Computed values

optB88-vdW//rev-vdW-DF2 run on CH2C(C)CH2 adsorbed on the Mo (111) facet (remark: the same calculation in rev-vdW-DF2 missed its lab check) finished: E_form using CH4 gas and H2 gas as references = 2.96 eV
RPBE//rev-vdW-DF2 run on CH3C(CH3)N adsorbed on the Ni (111) facet (remark: the same calculation in rev-vdW-DF2 missed its lab check) finished: E_form (ref. CH4(g), NH3(g), H2(g)) = 3.22 eV
rev-vdW-DF2 run on W(CH3)Cl5 adsorbed on W(110) (remark: this method missed its lab check; some starts fell apart, so it may be short-lived) finished: formation energy w.r.t. W(s) + CH4(g) + HCl(g) + H2(g) = -3.35 eV
r2SCAN+rVV10//rev-vdW-DF2 run on atomic C adsorbed on Al-terminated θ-CuAl2(001) precovered with 10.9 O per nm², surface cell area 1.46 nm² (remark: the same calculation in rev-vdW-DF2 missed its lab check on clean surfaces; the surface itself rearranges; the layer rearranges into a higher form than its reference, and a lower one may exist; the layer has a lower arrangement that the search missed; may include a further rebuilding of the surface) finished: E_form using CH4 gas and H2 gas as references = 1.58 eV, weakening of adsorption relative to the clean surface (positive if weaker) = -0.62 eV
r²SCAN run on nitrogen incorporated in place of oxygen in the amorphous InGaZnO4 network, O site originally coordinated by Zn (1.96 Å) and two In (2.03, 2.08 Å), EF at the CBM, referenced to ½N2 and ½O2 (remark: a learned potential made the glass; not checked against measurements, and a related check on crystals missed; a single hole may be bound too weakly; one site in one model) finished: defect formation energy, q = 0 = 4.32 eV
rev-vdW-DF2 run on cyclo[C(C)CCHCHCH](ads) on Rh(211) (remark: this method missed its lab check) finished: E_form using CH4 gas and H2 gas as references = 5.98 eV
DD-PBE0 run on O2 as a molecular interstitial in an amorphous oxide with cation composition Ga:Zn = 1:5, void-edge site that at charge 0 holds triplet O2 bound end-on to Zn, O–Zn = 2.40 Å, distal O not bonded to a metal, Fermi energy at the conduction band bottom, O2 gas as reference (remark: a learned potential made the glass; not checked against measurements, and a related check on crystals missed; without dispersion; one site in one model) finished: defect formation energy, q = 0 = 0.90 eV, defect formation energy, q = -1 = -0.71 eV, defect formation energy, q = -2 = -1.91 eV
HISS run on F at an interstitial site in a-In2O3, site of a twofold-coordinated fluoride anion at charge -1, F–In distances of 2.20 and 2.31 Å, Fermi energy at the conduction band edge, with respect to ½F2 (remark: a learned potential made the glass; not checked against measurements; one site in one model) finished: defect formation energy, q = -1 = -3.46 eV
HSE06 (relaxed in HSE06) run on F_O in amorphous Ga-Zn oxide (Ga:Zn = 1:1), EF at CBM, vs. ½F2 and ½O2, original O-site coordination: 1 Ga (1.83 Å) + 3 Zn (1.97, 2.07, 2.31 Å) (remark: a learned potential made the glass; not checked against measurements; one site in one model) finished: defect formation energy, q = +1 = -0.22 eV, defect formation energy, q = -1 = 0.41 eV
RPBE//rev-vdW-DF2 run on CH3CC* on the Si-terminated hexagonal MoSi2(10-11) surface (remark: the same calculation in rev-vdW-DF2 missed its lab check) finished: E_form using CH4 gas and H2 gas as references = 4.00 eV
rev-vdW-DF2 run on adsorbed Ta(NH2)(HF)F3 on ε-TaN(10-11) (N termination) (remark: this method missed its lab check) finished: formation energy w.r.t. Ta(s) + HF(g) + NH3(g) + H2(g) = -7.55 eV
r2SCAN+rVV10//rev-vdW-DF2 run on IrO adsorbed on the Ir (111) facet (remark: the same calculation in rev-vdW-DF2 missed its lab check) finished: ΔEf (vs. Ir(s), H2O(g), H2(g)) = 1.35 eV
HSE06 (relaxed in HSE06) run on substitutional N at the O site in a-InGaZnO with In:Ga:Zn = 3:1:2, EF at CBM, vs. ½N2 and ½O2, original O-site coordination: 1 Ga (1.95 Å) + 3 In (2.08, 2.19, 2.27 Å) (remark: a learned potential made the glass; not checked against measurements, and a related check on crystals missed; one site in one model) finished: defect formation energy, q = +1 = 4.75 eV, defect formation energy, q = 0 = 4.59 eV, defect formation energy, q = -1 = 3.51 eV
rev-vdW-DF2 run on CH3C(C)CHCCH2 adsorbed on Ru(0001) (remark: this method missed its lab check) finished: E_form using CH4 gas and H2 gas as references = 4.36 eV
RPBE//rev-vdW-DF2 run on CF2 adsorbed on Co(0001) (remark: the same calculation in rev-vdW-DF2 missed its lab check) finished: E_form (ref. HF(g), CH4(g), H2(g)) = 3.07 eV
HSE06 run on Cl_O in amorphous In-Zn oxide (In:Zn = 1:5), at an O site with original Zn–O bonds of 1.98 and 2.01 Å and In–O bonds of 2.16 and 2.23 Å, EF at the CBM, referenced to ½Cl2 and ½O2 (remark: a learned potential made the glass; not checked against measurements; one site in one model) finished: defect formation energy, q = +1 = 1.28 eV